First-principles data

The band of the O-H stretch of weakly hydrogen-bonded OH bonded to Si (the higher in wavenumber of 2 such; one mode per cell) at the reacting site after the step O-Ru(C5H5)* + H2O + H2O → O-Ru(OH)* + CpH + H2O (earlier: RuCp2 binds at O-H and loses Cp as CpH) on OH-terminated α-cristobalite SiO2(101) with 4.9 single Si-OH groups per nm² (cell area 1.6 nm²) was studied in rev-vdW-DF2 (remark: the product may have lower forms), where its mean length of the stretching bonds equals 0.978 Å.